Task: estimate the DFT (r2SCAN) result for trigonal BiInV2O8 (P-3m1, no. 164).
Answer: splitting of the top two valence bands 0.53 eV

Task: estimate the r2SCAN+rVV10 result for triclinic C6H10Cl2N2 (P-1, no. 2).
Answer: splitting of the top two valence bands 0.00 eV

Task: estimate the DFT (r2SCAN) result for Rb5SbO4F2 (Amm2).
Answer: splitting of the top two valence bands 0.02 eV

Q: What does DFT (r2SCAN) give for orthorhombic TlAlTiO4 (Imm2, no. 44)?
A: The splitting of the top two valence bands is 0.05 eV.

Task: estimate the r2SCAN+rVV10 result for monoclinic C14H17FN2O2S (P2_1, no. 4).
Answer: splitting of the top two valence bands 0.00 eV

Task: estimate the r2SCAN+rVV10 result for monoclinic Cs2Cd2S3 (C2/m, no. 12).
Answer: splitting of the top two valence bands 0.33 eV

Task: estimate the r2SCAN+rVV10 result for AlPSe2S2 (P1).
Answer: splitting of the top two valence bands 0.47 eV

Q: What does DFT (r2SCAN) give for triclinic Y2MoO3(SeO3)3 (P-1, no. 2)?
A: The splitting of the top two valence bands is 0.03 eV.

Q: What does DFT (r2SCAN) give for trigonal TiTaSbO6 (P-31c, no. 163)?
A: The splitting of the top two valence bands is 1.27 eV.

Task: estimate the DFT (r2SCAN) result for tetragonal SrPbHg2F8 (I-4m2, no. 119).
Answer: splitting of the top two valence bands 1.09 eV

Task: estimate the r2SCAN+rVV10 result for triclinic C7H14BrNO (P-1, no. 2).
Answer: splitting of the top two valence bands 0.00 eV

Task: estimate the DFT (r2SCAN) result for monoclinic LuY15O24 (C2, no. 5).
Answer: splitting of the top two valence bands 0.01 eV

Task: estimate the r2SCAN+rVV10 result for Cd7ZnTe8 (F-43m).
Answer: splitting of the top two valence bands 0.00 eV

Q: What does r2SCAN+rVV10 give for orthorhombic Cs2SrBr3Cl (Immm, no. 71)?
A: The splitting of the top two valence bands is 0.00 eV.

Task: estimate the r2SCAN+rVV10 result for orthorhombic BaHoAgSe3 (Cmcm, no. 63).
Answer: splitting of the top two valence bands 0.01 eV

Q: What does DFT (r2SCAN) give for trigonal RbNaSO4 (P31c, no. 159)?
A: The splitting of the top two valence bands is 0.00 eV.

Q: What does DFT (r2SCAN) give for monoclinic NdBiO4 (P2/c, no. 13)?
A: The splitting of the top two valence bands is 0.18 eV.

Q: What does DFT (r2SCAN) give for trigonal Tl2Zr(PO4)2 (P-3, no. 147)?
A: The splitting of the top two valence bands is 0.00 eV.

Q: What does r2SCAN+rVV10 give for orthorhombic Rb2USe2S2 (Immm, no. 71)?
A: The splitting of the top two valence bands is 0.76 eV.

Task: estimate the r2SCAN+rVV10 result for cubic antiperovskite Sr3PN.
Answer: splitting of the top two valence bands 0.00 eV

Task: estimate the r2SCAN+rVV10 result for tetragonal Cu2MoSe4 (I-42m, no. 121).
Answer: splitting of the top two valence bands 0.00 eV

Task: estimate the r2SCAN+rVV10 result for HgSn2I4 (R-3m).
Answer: splitting of the top two valence bands 0.62 eV

Q: What does DFT (r2SCAN) give for Mg2SnSiN4 (I-42m)?
A: The splitting of the top two valence bands is 0.67 eV.

Task: estimate the r2SCAN+rVV10 result for triclinic C10H10N6 (P-1, no. 2).
Answer: splitting of the top two valence bands 0.01 eV